Calculated properties

ordered Sn0.5Ge0.5Si2As4 [Pm, no. 6] was studied in DFT-PBE, where its mean atomic volume equals 25.8 Å³ per atom.
tetragonal PbTiO3 [P4mm] was studied in DFT-PBE, where its theoretical band gap equals 1.73 eV.
Within DFT-PBE, K2SeBr6 [Fm-3m, no. 225] (uniaxial strain ε = +1% along [110]) (remark: doubtful) is found to have a CBM effective mass of 0.40 m_e.
Y4PSe3 [Pm-3m, no. 221] was studied in DFT-PBE, where its density ρ equals 5.472 g/cm^3, its ⟨dNN⟩ equals 2.870 Å, its cell parameter a equals 5.741 Å and its ⟨d⟩ from the Se site to its 6 NNs equals 2.870 Å.
Within DFT (LDA), Sn2Al [I4/mmm] is found to have a mean density of states in a window of roughly ±0.2 eV centred on EF of 0.526 states/eV per atom.
MnNiP [P-62m, no. 189] (biaxially strained by +1.6% in the (10-10) plane) was studied in PET-OMat-S (machine-learned potential), where its elastic strain energy equals 4.210 meV/atom and its direction-averaged in-plane stress σip (positive for tension) equals 3.484 GPa.
ordered In0.5Ga0.5P [R3m, no. 160] (in the unit cell of InGaAs2) was studied in DFT-r2SCAN, where its lowest Γ-point phonon frequency excluding acoustic modes (imaginary reported as negative) equals 74.16 1/cm.
A sheet of GeSb2SeTe3 (+1.5% biaxial strain in its plane) was studied in DFT-PBEsol, where its elastic strain energy equals 3.401 meV/atom and its average in-plane stress (tensile positive) equals 1.691 N/m.
La2MoAl8 [P4/mmm, no. 123] was studied in MACE-MPA-0 (machine-learned potential), where its mean atomic volume equals 20.9 Å³ per atom.
Within DFT-PBE, ordered In1.5Ga0.5S3 [R3, no. 146] (remark: doubtful: the gap is so narrow that the bands may be inverted) is found to have a CBM effective mass of 0.06 m_e.
Within PET-MAD-S 1.6 (machine-learned potential), ordered CdSnS0.5Se1.5 [R3m, no. 160] is found to have a formation energy per atom of -0.54 eV/atom.
Within DFT-r2SCAN, NaYAsBr [P4/mmm, no. 123] (biaxially strained by -3% in the (001) plane) (remark: without LO-TO splitting) is found to have an ω_max(Γ) of 227 1/cm.
TiMoN2 [C2/m, no. 12] (biaxially strained by +1.6% in the (100) plane, cell otherwise fixed) was studied in DFT-PBEsol, where its ⟨dNN⟩ equals 2.154 Å, its min. N–1NN distance equals 2.140 Å and its maximum first-shell bond length around nitrogen equals 2.192 Å.
Within DFT (LDA), PtNiGeSi [P2_1, no. 4] (uniaxial strain ε = -2.25% along [100]) is found to have a mean atomic volume of 13.6 Å³ per atom.
Within DFT-PBEsol, MoCoSi [F-43m, no. 216] (biaxially strained by -1% in the (001) plane) is found to have a density ρ of 7.419 g/cm^3, a ⟨dNN⟩ of 2.369 Å, a min. Co–1NN distance of 2.369 Å, a maximum first-shell bond length around cobalt of 2.369 Å and a (001) out-of-plane strain of 0.992 %.
Within MEAM (force field), Fe7Co [Cmmm, no. 65] is found to have a lowest Γ-point phonon frequency excluding acoustic modes (imaginary reported as negative) of 40.51 1/cm.
Within DFT-PBEsol, CdHgPBr [Pmm2, no. 25] is found to have a maximum first-shell bond length around cadmium of 2.784 Å.
Cs6NiCdO2 [P-6m2, no. 187] (biaxially strained by -0.5% in the (10-10) plane) was studied in DFT-PBEsol, where its net magnetic moment μ equals 0.09 μ_B/atom.
Within DFT-PBEsol, ZnCNi3 [Pm-3m, no. 221] is found to have a mean atomic volume of 10.3 Å³ per atom.
Within DFT (LDA), ZrPCl [P3m1] is found to have an orientationally averaged effective hole mass (harmonic average) of 1.106 m_e, a modulus of rigidity (Hill average) of 22.32 GPa, an E_Hill of 54.94 GPa, an elastic modulus C11 of 112.6 GPa and an elastic modulus C12 of 23.35 GPa.
Within DFT-r2SCAN, CoCu [Pm-3m] (remark: doubtful: it includes the strain energy of another functional's geometry) is found to have a total-energy difference E − E_P-6m2 of 198.8 meV/atom.
Ga3Al3AsP5 [P1, no. 1] (at p = 1.5 GPa) was studied in HSE06@PBE, where its theoretical band gap equals 2.20 eV.
Within optB86b-vdW, NbAl [Cmme, no. 67] (remark: doubtful: it relaxed to a cell whose proportions differ from the given one's by over 8%) is found to have a mean density of states in a window of roughly ±0.2 eV centred on EF of 0.510 states/eV per atom and an average vF of 4.864 10⁵ m/s.
Within DFT-r2SCAN, ordered Mg0.4Zn0.6O [Cm, no. 8] (biaxially strained by +2.4% in the (001) plane, cell otherwise fixed) is found to have an elastic strain energy of 12.58 meV/atom and a direction-averaged in-plane stress σip (positive for tension) of 6.904 GPa.
Ni4GeSi3 [Amm2] (+1.5% biaxial strain in the (001) plane) was studied in GFN1-xTB (tight binding), where its mean atomic volume equals 13.7 Å³ per atom.
LiFeSb [P4/nmm] was studied in SCAN, where its theoretical band gap equals 0.00 eV.
MgAl2O4 spinel [Fd-3m, no. 227] (biaxially strained by -1.5% in the (001) plane) was studied in DFT-PBEsol, where its density ρ equals 3.597 g/cm^3, its ⟨dNN⟩ equals 1.911 Å, its min. Al–1NN distance equals 1.907 Å, its maximum first-shell bond length around aluminum equals 1.934 Å and its (001) out-of-plane strain equals 1.702 %. In the lab, unstrained MgAl2O4 (spinel, Fd-3m) shows a density of 3.6 g/cm³ (296 K).
RhCu2Al3 [Fmm2, no. 42] was studied in DFT-r2SCAN, where its cell parameter a equals 4.681 Å, its b equals 9.297 Å, its lattice parameter c equals 7.599 Å, its density ρ equals 6.245 g/cm^3, its ⟨dNN⟩ equals 2.466 Å and its min. Cu–1NN distance equals 2.341 Å.
ordered HfSn0.5Si0.5O4 [Cmm2, no. 35] (biaxially strained by +1.5% in the (010) plane) was studied in DFT-PBE, where its cell parameter a equals 6.715 Å, its b equals 6.617 Å, its lattice parameter c equals 6.312 Å, its density ρ equals 7.481 g/cm^3, its ⟨dNN⟩ equals 1.941 Å and its min. O–1NN distance equals 1.847 Å.
Within PET-OMAD-S (machine-learned potential), TaW3GeSi7 [Cm, no. 8] (uniaxial strain ε = +3% along [010]) is found to have an elastic strain energy of 11.05 meV/atom and an applied uniaxial stress (σ > 0 for tension) of 8.550 GPa.
ScBi2FeO6 [R3, no. 146] (uniaxial strain ε = +0.75% along [0001]) was studied in DFT-PBE (remark: not the ground state), where its theoretical band gap equals 1.12 eV.
Within PBE+D3, ordered In0.25Ga0.75P [Amm2, no. 38] (in the unit cell of InGa3As4) is found to have a theoretical band gap of 0.18 eV.